DFT results

HSE06 with spin-orbit coupling predicts that AgAuS2 (space group C2/m) has a signed inversion gap at the HSE06 level (positive if normal, negative if inverted) of 1.86 eV, a HSE06+SOC band gap of 0.27 eV and a topological gap (HSE06) of 0.00 eV.